Computed values

Task: estimate the LAK on r2SCAN geometries result for an O atom (bonded to 3 Ga; 2.85 Å from the defect) at an O vacancy (charge +2; the missing O was bonded to 1 In and 2 Ga; nearest metals Ga at 2.4 Å, In at 2.5 Å, Ga at 3.4 Å, In at 3.4 Å and Ga at 3.4 Å) in amorphous phase of In-Ga-Zn-O with 2:3:1 cation stoichiometry (remark: such values missed their lab check; a learned potential made the glass; includes a lasting rearrangement of the glass).
Answer: ¹⁷O NMR quadrupolar coupling parameter C_Q 5.69 MHz

Q: What does HSE06 on r2SCAN geometries give for an O atom (bonded to 3 In; 2.94 Å from the defect) at an O vacancy with one H 3.2 Å away (charge -1; as H on metal; the missing O was bonded to 3 In and 1 Ga; the metals nearest to the vacant site are Zn at 1.4 Å, In at 1.8 Å, In at 2.3 Å, Ga at 3.0 Å and Ga at 3.5 Å) in low-density a-InGaZnO₄ (ρ = 5.53 g/cm³) (remark: such values missed their lab check; a learned potential made the glass; metals trap two of the electrons, and in HSE06 such forms are almost never as stable as charge +1; includes a lasting rearrangement of the glass)?
A: The ¹⁷O NMR quadrupolar coupling parameter C_Q is 5.35 MHz.